First-principles data

Within LDA, CAl4Br6O (R3m) (on the lattice of CAl4Cl6O) (remark: doubtful: this method may have relaxed the cell to another structure than the given one) is found to have a m_e* of 0.53 m₀.
Within MACE-MPA-0+D3(BJ) (machine-learned potential), Ga5As2Sb3 (I-4m2) is found to have a ΔH_f of -0.2 eV/atom.
Ni4PtCoFe6 (Amm2) was studied in PET-OMat-S (machine-learned potential), where its bulk modulus B equals 168 GPa.
Ti2Ge3 (C2/m) was studied in PET-OMat-S (machine-learned potential) (remark: without LO-TO splitting), where its maximum zone-center phonon frequency (no LO-TO splitting) equals 294 cm⁻¹.